Simulation summary

[r²SCAN] Sr2Pd4Sn3 (space group Cmce, #64): number of electrons in occupied 4d states per Pd atom = 9.4, occupied Pd 4d band center relative to the Fermi level = -3.09 eV, number of electrons in occupied 5s states per Sn atom = 1.5, occupied Sn 5s band center relative to the Fermi level = -7.51 eV, number of electrons in occupied 5p states per Sn atom = 3.0, occupied Sn 5p band center relative to the Fermi level = -2.86 eV